Calculated properties

DFT (LDA) run on CuBr (space group Fm-3m) finished: polycrystalline longitudinal sound velocity = 3.920 km s⁻¹, polycrystalline transverse sound velocity = 1.668 km s⁻¹, θ_D from elastic constants = 216.6 K [experiment: CuBr (F-43m): longitudinal speed of sound 3.33 km/s (single crystal, low temperature, resonant Brillouin scattering), Debye temperature 207 K (300 K)]
LAK run on FeCoPdRh (space group Pmmm) finished: calculated band gap = 0.0 eV